Simulation summary

HCOOH* fragmentation step giving HCO* + OH* on an Ru(0001) slab / rev-vdW-DF2 (remark: not checked against measurements) / reaction energy (each species adsorbed separately) -0.51 eV
elementary step *H$_{2}$ → 2 *H on Rh(111) in the presence of 2.5 adsorbed EtCp per nm², periodic surface cell of 1.57 square nanometres / rev-vdW-DF2 (remark: not checked against measurements; an adsorbed state may be short-lived; it may split as it lands) / reaction energy (each species adsorbed separately) -0.77 eV
otherwise H-covered Si(110), reaction Ge2H5* → GeH* + GeH4(g) (elimination from an adsorbed fragment; the group's GeH3 leaves with one of its own H atoms) at two bonded surface atoms (Si-Ge2H5 and Si-H), 1.25 nm² cell / ωB97M-V//r²SCAN+rVV10 (remark: not checked against measurements) / reaction energy (to the separated products) 1.77 eV / reaction energy (to the adsorbed products, before desorption) 1.36 eV / desorption energy of the gaseous product 0.41 eV
amorphous Si$_{3}$N$_{4}$ with surface densities of 4.3 NH$_{2}$ and 4.3 NH per nm², reaction N-H* + Ru(EtCp)(dmpd) → N-Ru(dmpd)* + EtCpH (Ru(EtCp)(dmpd) = (2,4-dimethylpentadienyl)(ethylcyclopentadienyl)ruthenium) at a full inhibitor layer of acetic acid (bound by AcOH + NH2* → C2H3O2* + NH3; 4.3 per nm²), less one molecule per cell,, 1.16 nm² periodic slab model / HSE06-D3(BJ)//r²SCAN+rVV10 (remark: not checked against measurements; its edge-sharing tetrahedra may be unusually reactive; one patch of a glass that a learned potential made; the slab has a lower form) / reaction energy (from the separated reactants to the separated products) 1.83 eV
organosilicate glass (SiCOH) with two methyl groups to three Si (modelled as Si27C18O45H54), reaction Si-O + HBr → Si-Br + H-O of one molecule with one Si-O bond, mean over 3 typical bonds / r²SCAN on r²SCAN+rVV10 geometries (remark: the same calculation in r2SCAN+rVV10 missed its lab check on reaction energies; the glass is a bond-switching model) / reaction energy (from the free gas and the empty glass, negative if favourable) 0.84 eV
disordered RuO$_{2}$/Ru(0001) with 3.8 OH nm⁻², a stand-in for ruthenium's native oxide, reaction [C6H6N]* + Ru(tmm)(CO)3 → [C6H6N]Ru(tmm)(CO)2* + CO (Ru(tmm)(CO)3 = tricarbonyl(trimethylenemethane)ruthenium) at a full inhibitor layer of aniline (bound by aniline + OH* → C6H6N* + H2O; 3.8 per nm²), less one molecule per cell,, 1.57 nm² periodic slab model / rev-vdW-DF2//r²SCAN+rVV10 (remark: not checked against measurements; a spectator ligand has slipped on or left its metal; its electronic state is in doubt; one patch of a glass that a learned potential made) / reaction energy (from the separated reactants to the separated products) 1.68 eV
reaction W((CH3)3CN)2(N(CH3)2)2* + H* → W((CH3)3CN)2(N(CH3)2)* + HN(CH3)2* on Si-terminated tetragonal WSi2(112) / RPBE//rev-vdW-DF2 (remark: this method puts whole depositions too far uphill) / reaction energy (each species adsorbed separately) -0.87 eV
the reaction CH3F* → CH3* + F* on Ru/Si-terminated CsCl-type RuSi(110) / optB88-vdW//rev-vdW-DF2 (remark: not checked against measurements) / reaction energy (each species adsorbed separately) -1.20 eV
amorphous Al2O3 with 7.2 OH per nm², reaction C3H9Si* + H2O → C3H10OSi + H* at a full inhibitor layer of (dimethylamino)trimethylsilane (bound by SiMe3(NMe2) + H* → SiC3H9* + C2H7N; 2.7 per nm²), 1.11 nm² cell / ωB97M-V//r²SCAN+rVV10 (remark: r2SCAN+rVV10 missed its lab check on layers' densities and losses; one patch of a glass that a learned potential made; the slab has a lower form) / reaction energy (from the separated reactants to the adsorbed products) 0.17 eV / reaction energy (from the separated reactants to the separated products) 0.58 eV / desorption energy of the gaseous product 0.41 eV
amorphous SiO2 with 4.1 OH per nm², reaction OH* + AcOH → OAc* + H2O (AcOH = acetic acid), 1.45 nm² cell / ωB97M-V//r²SCAN+rVV10 with a CCSD(T) cluster correction (remark: not checked against measurements; one patch of a glass that a learned potential made; the slab has a lower form) / reaction energy (from the separated reactants to the adsorbed products) -0.50 eV / reaction energy (from the separated reactants to the separated products) -0.03 eV / desorption energy of the gaseous product 0.47 eV
the reaction SiF2CH3* → CH3* + SiF2* on Si-terminated C54-TiSi2(111) / RPBE//rev-vdW-DF2 (remark: not checked against measurements) / reaction energy (each species adsorbed separately) 0.39 eV
otherwise H-covered 4H-SiC(0001) with bilayer steps, reaction SiH3* + H* → SiH2* + H2(g) (elimination from an adsorbed fragment; the group's H leaves with the other site's H, and its Si atom bonds to that site) at two neighbouring atoms of a step's edge (C-SiH3 and C-H), 2.62 nm² cell / ωB97M-V//r²SCAN+rVV10 (remark: not checked against measurements) / reaction energy (to the separated products) 2.53 eV / reaction energy (to the adsorbed products, before desorption) 2.46 eV / desorption energy of the gaseous product 0.07 eV
clean W(110), reaction [C2H3O2]* + Mo(cht)(CO)3 → [C2H3O2]Mo(cht)(CO)2* + CO (Mo(cht)(CO)3 = tricarbonyl(cycloheptatriene)molybdenum) at a full inhibitor layer of acetic acid (bound by AcOH → C2H3O2* + ½ H2; 7.4 per nm²), 1.48 nm² periodic slab model / r²SCAN+rVV10 (remark: not checked against measurements) / reaction energy (from the separated reactants to the adsorbed products) 0.91 eV / reaction energy (from the separated reactants to the separated products) 1.08 eV
clean Cu(111), reaction RuO4 → RuO3* + O* at a full inhibitor layer of methanethiol (bound by MeSH → CH3S* + ½ H2; 6.1 per nm²), less one molecule per cell,, 1.48 nm² periodic slab model / r²SCAN+rVV10 (remark: not checked against measurements; the inhibitors move aside, over an unknown barrier) / reaction energy (from the separated reactants to the adsorbed products) -2.45 eV
otherwise clean Ge(001)-2×1, reaction SiH2* → SiH* + H* (decomposition of an adsorbed fragment; the group's H moves to a surface Ge atom that is bonded to its site) bridging neighbouring atoms of two dimers in one row (Ge and Sn), 2.56 nm² cell / HSE06-D3(BJ)//r²SCAN+rVV10 (remark: not checked against measurements; the initial surface has a lower form; the surface rearranged as it relaxed) / reaction energy (to the product, at the best site found) -0.23 eV
hydroxylated monoclinic ZrO$_{2}$($\bar{1}$11) with 4.5 bridging OH nm⁻², reaction OH* + BuPO3H2 → O2P(OH)Bu* + H2O (BuPO3H2 = butylphosphonic acid), 1.33 nm² periodic slab model / optB88-vdW//r²SCAN+rVV10 (remark: not checked against measurements) / reaction energy (from the separated reactants to the adsorbed products) -2.79 eV / reaction energy (from the separated reactants to the separated products) -1.53 eV / desorption energy of the gaseous product 1.26 eV
dissociation of adsorbed CH$_{3}$CHCH$_{3}$ into adsorbed CH$_{3}$CCH$_{3}$ and an adsorbed H atom on Al-terminated γ-TiAl(110) / rev-vdW-DF2 (remark: not checked against measurements) / reaction energy (each species adsorbed separately) 0.12 eV
reaction cyclo[CH2CH2CHCHCH]* → CpH* + H* on Si-terminated PtSi(011) (axes b < a < c) / rev-vdW-DF2 (remark: not checked against measurements) / reaction energy (each species adsorbed separately) -0.36 eV
the reaction SiHN(CH3)2* → SiN(CH3)2* + H* on Si-terminated HfSi(210) (axes b < c < a) / RPBE//rev-vdW-DF2 (remark: not checked against measurements) / reaction energy (each species adsorbed separately) 0.33 eV
Ge-terminated Si(001)-(2×1), clean apart from the reaction site, with Ge as the top atomic layer, reaction PH* → P* + H* (decomposition of an adsorbed fragment; the group's H moves to a surface Ge atom that is two bonds from its site) bridging the two atoms of one dimer (Ge and Ge), 2.36 nm² simulation cell / r²SCAN+rVV10 (remark: not checked against measurements) / reaction energy 0.38 eV
hydrogenated amorphous silicon carbide (SiC:H) with 42% H (modelled as Si40C44H60), reaction Si-H + HCl → Si-Cl + H2 of one molecule with one Si-H bond, at one 1.48 Å bond picked as typical, with the attacked Si bonded to H at 1.48, C at 1.92, C at 1.93 and C at 2.03 Å, and the leaving H to 1 Si / r²SCAN+rVV10 (remark: this method missed its lab check on reaction energies; the glass is a bond-switching model) / reaction energy (from the free gas and the empty glass, with the by-product removed to the gas, negative if favourable) -0.14 eV
AlH(CH$_{3}$)$_{2}$I* + ScI$_{2}$* → AlH(CH$_{3}$)I* + Sc(CH$_{3}$)I$_{2}$* on Al$_{3}$Sc(111) (Al/Sc termination) / optB88-vdW//rev-vdW-DF2 (remark: this method puts whole depositions too far uphill) / reaction energy (each species adsorbed separately) -0.21 eV
the reaction CH3CH(CH2)CH3* → CH3CH(CH)CH3* + H* on Al/Co-terminated CoAl(110) / RPBE//rev-vdW-DF2 (remark: not checked against measurements) / reaction energy (each species adsorbed separately) -0.39 eV
the reaction Nb(CH3)* → Nb(CH2)* + H* on Si-terminated NbSi2(10-12) / optB88-vdW//rev-vdW-DF2 (remark: this method puts whole depositions too far uphill) / reaction energy (each species adsorbed separately) 0.03 eV